Calculated properties

NaCl-type MgSe; GGA-PBEsol; cell length a 5.451 Å; calculated density 4.236 g/cc; average nearest-neighbor distance 2.725 Å; vs measured: a = 5.46 Å (rock salt, 300 K, X-ray diffraction), density 4.21 g/cm³ (rock salt)
NiFeB₂ in Amm2, shear strain of +1.5% between the [001] and [010] directions; WC; density of electronic states g(E) within roughly 0.2 eV on either side of the Fermi level 0.448 states/eV per atom; mean magnitude of the group velocity on the Fermi surface 3.056 10⁵ m/s; spin polarisation near the Fermi level 6.59 %; maximum spin magnetic moment on a single atom 0.947 μB
TiPtS4 in P2/m, at 6 GPa; GGA-PBEsol; average volume per atom 16.4 Å³/atom
PbCdI4 in R-3m; HSE; theoretical bandgap 2.74 eV
Ti₂LaNaO₆ in Amm2; GGA-PBE; theoretical smallest direct gap 2.158 eV
diamond cubic Sn, under uniaxial strain of +1.6% in the [001] direction; GFN1-xTB (tight binding); ΔE vs. the undeformed cell 0.993 meV per atom; stress along the uniaxial loading direction (positive for tension) 0.570 GPa
ZrHfO₄ in Cmmm, +3% [001] uniaxial strain, lateral dimensions fixed; GGA-PBE; average nearest-neighbor distance 2.119 Å; minimum distance from Zr to its nearest neighbors 2.132 Å; d_max from Zr to its first coordination shell 2.143 Å
WC-type MoP, biaxial ε∥ = -0.5%, (0001) plane; PET-MAD-S 1.6 (machine-learned potential); ΔE vs. the undeformed cell 0.760 meV per atom; mean biaxial stress (tension positive) -1.695 GPa